First-principles data

At the r²SCAN level, Y2Sc2Sn2N in I4/mmm shows an average Bader charge of Y of 1.64 e, an average Bader charge of Sc of 1.53 e, an average Bader charge of Sn of -2.18 e and an average Bader charge of N of -1.98 e.
At the r²SCAN level, Ag6Al5 in Cm shows a formation energy from the elements of 0.0 eV per atom.
At the r²SCAN level, Li$_{3}$Eu$_{2}$NbN$_{4}$ in C2/c, No. 15 shows a magnitude of C$_{Q}$(Nb) of 40.8 MHz and a max. NQR freq. (Nb) of 6.78 MHz.
At the r²SCAN level, LaNi4Sn12 in Im-3 shows a CIELAB lightness L* of 85, a CIELAB a* of -1, a CIELAB b* of -1 and a chroma C* of 2.
At the r²SCAN level, CdPa$_{4}$O$_{10}$ in I4/m, No. 87 shows a density of states at the Fermi level with spin-orbit coupling of 0.47 per eV per atom.
At the r²SCAN level, Mn5Si3-type Zr$_{5}$Si$_{3}$ (remark: metallic, and in good metals electrons carry most of the heat) shows an electronic thermal conductivity LσT at room temperature (Wiedemann–Franz) of 19 W/(m·K), a B/G ratio of 1.51, a longitudinal wave velocity of 6.57 km s⁻¹, a S-wave velocity V$_{S}$ of 3.90 km s⁻¹, a Debye velocity of 4.32 km s⁻¹, a Θ$_{D}$ of 479 K and an amorphous limit of the lattice thermal conductivity of 1.1 W/(m·K). Experiment gives Zr5Si3 (P63/mcm) a Debye temperature of 434 K (calorimetric, low-temperature specific heat).
According to r²SCAN, NaRhSi2O6 in C2/c has an electron effective mass along a direction 8° from [100] of 1.3 m₀, an electron effective mass m$_{e}$* along the b direction of 1.9 m₀ and a m$_{e}$* (8° from c*) of 5.0 m₀.
At the r²SCAN level, Sr$_{3}$Ag$_{8}$Al$_{3}$ in C2/m, No. 12 shows an average QTAIM atomic volume of Sr of 19.2 Å3, an average QTAIM atomic volume of Ag of 26.1 Å3 and an average QTAIM atomic volume of Al of 15.2 Å3.
According to r2SCAN+rVV10 shifted to the HSE06 gap, K5O2Br in Cmcm has an index of refraction for a-polarized light (589 nm) of 1.81, a refractive index along the b axis at 589 nm of 1.79 and a refractive index for 589 nm light polarised parallel to the c-axis of 1.82.
According to r2SCAN+rVV10, Cs$_{2}$NpO$_{2}$Cl$_{4}$ in I4/mmm, No. 139 has an effective mass of electrons of 7.10 m₀.
According to r²SCAN, Sr$_{2}$MgCu$_{3}$As$_{4}$ in P$\bar{4}$m2, No. 115 (remark: metallic, and in good metals electrons carry most of the heat) has a B/G ratio of 1.87, a longitudinal wave velocity of 4.64 km s⁻¹, a S-wave velocity V$_{S}$ of 2.60 km s⁻¹, a Debye velocity of 2.89 km s⁻¹, a Θ$_{D}$ of 319 K and an amorphous limit of the lattice thermal conductivity of 0.75 W/(m·K).
According to r²SCAN, Ni2PtGe in Cmcm has an average QTAIM atomic volume of Ni of 10.9 Å3, an average QTAIM atomic volume of Pt of 18.3 Å3 and an average QTAIM atomic volume of Ge of 11.4 Å3.